Calculated properties

## bare Cu(111), reaction [C3H2N2]H* + HfCl4 → [C3H2N2]HfCl3* + HCl at a full inhibitor layer of imidazole (bound by imidazole → C3H3N2* + ½ H2; 6.1 per nm²), 1.48 nm² cell
optB88-vdW//r²SCAN+rVV10 results
remark: not checked against measurements
transition-state energy (relative to the separated reactants): 1.67 eV
activation barrier (from the adsorbed state): 2.24 eV
reaction energy (from the separated reactants to the separated products): 1.63 eV

## TiN(100) (clean surface), reaction SiMe2(nOct)(NMe2) → SiMe2(nOct)* + NMe2* (SiMe2(nOct)(NMe2) = (dimethylamino)dimethyl(octyl)silane), lateral cell area: 1.78 nm²
RPBE//r²SCAN+rVV10 results
remark: r2SCAN+rVV10 missed its lab check on barriers
transition-state energy (relative to the separated reactants): 2.92 eV

## amorphous SiO₂ with 4.1×10¹⁴ OH/cm², reaction O-[C10H23Si]* + HfCl4 → O-HfCl3* + [C10H23Si]Cl at a full inhibitor layer of (dimethylamino)dimethyl(octyl)silane (bound by SiMe2(nOct)(NMe2) + H* → SiC10H23* + C2H7N; 2.8 per nm²), less one molecule per cell,, lateral cell area: 1.45 nm²
HSE06-D3(BJ)//r²SCAN+rVV10 results
remark: not checked against measurements; an unconfirmed saddle; one patch of a glass that a learned potential made; the reference layer relaxed to a lower form; the slab has a lower form
transition-state energy (relative to the separated reactants): 1.17 eV
activation barrier (from the adsorbed state): 2.25 eV

## hydroxylated monoclinic HfO₂(-111) surface with 2.3 terminal and 2.3 bridging OH groups per nm², reaction Ru(tmm)(CO)3 → Ru(tmm)(CO)2* + CO (Ru(tmm)(CO)3 = tricarbonyl(trimethylenemethane)ruthenium) at a full inhibitor layer of (dimethylamino)trimethylsilane (bound by SiMe3(NMe2) + H* → SiC3H9* + C2H7N; 3.1 per nm²), less one molecule per cell,, lateral cell area: 1.31 nm²
r²SCAN+rVV10 results
remark: not checked against measurements; the reference layer relaxed to a lower form
transition-state energy (relative to the separated reactants): 1.84 eV
activation barrier (from the adsorbed state): 2.50 eV
shift of the transition-state energy by the inhibitor (inhibited less uninhibited surface, each at its best site): 1.30 eV
reaction energy (from the separated reactants to the adsorbed products): 1.66 eV
reaction energy (from the separated reactants to the separated products): 1.67 eV

## bare Ru(0001), reaction Ru(acac)3 → Ru(acac)2* + acac* (Ru(acac)3 = tris(acetylacetonato)ruthenium) at a full inhibitor layer of aniline (bound by aniline → C6H6N* + ½ H2; 1.9 per nm²), less one molecule per cell,, 1.57 nm² cell
rev-vdW-DF2//r²SCAN+rVV10 results
remark: not checked against measurements
transition-state energy (relative to the separated reactants): -1.65 eV
activation barrier (from the adsorbed state): 0.90 eV
shift of the transition-state energy by the inhibitor (inhibited less uninhibited surface, each at its best site): 1.47 eV

## bare W(110), reaction HfCl4 → HfCl3* + Cl* at a full inhibitor layer of (dimethylamino)dimethyl(3,3,3-trifluoropropyl)silane (bound by SiMe2(C2H4CF3)(NMe2) → SiC6H13NF3* + CH3*; 1.3 per nm²), 1.48 nm² cell
r²SCAN+rVV10 results
remark: not checked against measurements; the inhibitors move aside, over an unknown barrier
transition-state energy (relative to the separated reactants): -1.84 eV
activation barrier (from the adsorbed state): 0.07 eV
shift of the transition-state energy by the inhibitor (inhibited less uninhibited surface, each at its best site): 1.18 eV
reaction energy (from the separated reactants to the adsorbed products): -1.95 eV

## clean Ir(111) surface, reaction Hf(NMe2)4 → C8H23HfN4* + H* (by C-H scission; Hf(NMe2)4 = tetrakis(dimethylamido)hafnium) at a full inhibitor layer of (dimethylamino)trimethylsilane (bound by SiMe3(NMe2) → SiC5H14N* + ½ H2; 1.9 per nm²), less one molecule per cell,, lateral cell area: 1.59 nm²
r²SCAN+rVV10 results
remark: not checked against measurements
transition-state energy (relative to the separated reactants): -2.25 eV
activation barrier (from the adsorbed state): 0.80 eV
shift of the transition-state energy by the inhibitor (inhibited less uninhibited surface, each at its best site): 1.22 eV
reaction energy (from the separated reactants to the adsorbed products): -2.91 eV

## disordered RuO₂ layer on Ru(0001), with 3.8 OH per nm² (a model of ruthenium's native oxide), reaction MoCl5 → MoCl4* + Cl* at a full inhibitor layer of butanethiol (bound by BuSH + OH* → C4H9S* + H2O; 3.8 per nm²), less one molecule per cell,, lateral cell area: 1.57 nm²
optB88-vdW//r²SCAN+rVV10 results
remark: not checked against measurements; from a constrained structure, not a true saddle; its electronic state is in doubt; one patch of a glass that a learned potential made; the reference layer relaxed to a lower form; the top may be a constrained point on the way into the layer
transition-state energy (relative to the separated reactants): -0.93 eV
shift of the transition-state energy by the inhibitor (inhibited less uninhibited surface, each at its best site): 1.06 eV

## bare Mo(110), reaction InCp → In* + C5H5* (InCp = (cyclopentadienyl)indium) at a full inhibitor layer of butanethiol (bound by BuSH → C4H9S* + ½ H2; 5.9 per nm²), 1.54 nm² cell
optB88-vdW//r²SCAN+rVV10 results
remark: not checked against measurements; a higher saddle may lie on the way; from a constrained structure, not a true saddle; other bonds change too; the inhibitors move aside, over an unknown barrier; the top may be a constrained point on the way into the layer
transition-state energy (relative to the separated reactants): 2.25 eV
shift of the transition-state energy by the inhibitor (inhibited less uninhibited surface, each at its best site): 4.47 eV

## amorphous MoO₃ with 4.1 OH/nm² (model of the native oxide on Mo), reaction [C4H10O3P]* + Ru(tmm)(CO)3 → [C4H10O3P]Ru(tmm)(CO)2* + CO (Ru(tmm)(CO)3 = tricarbonyl(trimethylenemethane)ruthenium) at a full inhibitor layer of butylphosphonic acid (bound by BuPO3H2 + OH* → PC4H10O3* + H2O; 3.4 per nm²), lateral cell area: 1.46 nm²
rev-vdW-DF2//r²SCAN+rVV10 results
remark: not checked against measurements; an unconfirmed saddle; one patch of a glass that a learned potential made
transition-state energy (relative to the separated reactants): 1.42 eV
activation barrier (from the adsorbed state): 1.91 eV

## amorphous Si3N4 with 4.3 NH2 and 4.3 NH per nm², reaction N-H* + Mn(iPr-amd)2 → N-Mn(iPr-amd)* + HiPr-amd (Mn(iPr-amd)2 = bis(N,N'-diisopropylacetamidinato)manganese), 2.33 nm² cell
optB88-vdW//r²SCAN+rVV10 results
remark: r2SCAN+rVV10 missed its lab check on barriers; a higher saddle may lie on the way; its edge-sharing tetrahedra may be unusually reactive; one patch of a glass that a learned potential made; the slab has a lower form
transition-state energy (relative to the separated reactants): -1.29 eV

## ZnO(0001) (wurtzite, hydroxylated, bridging OH 5.6/nm²), reaction O-[C3H9Si]* + Hf(NMe2)4 → O-Hf(NMe2)3* + [C3H9Si]NMe2 (Hf(NMe2)4 = tetrakis(dimethylamido)hafnium) at a full inhibitor layer of (dimethylamino)trimethylsilane (bound by SiMe3(NMe2) + H* → SiC3H9* + C2H7N; 2.8 per nm²), less one molecule per cell,, lateral cell area: 1.44 nm²
optB88-vdW//r²SCAN+rVV10 results
remark: not checked against measurements; an unconfirmed saddle; the polar slab has an unscreened field
transition-state energy (relative to the separated reactants): -0.29 eV
activation barrier (from the adsorbed state): 1.48 eV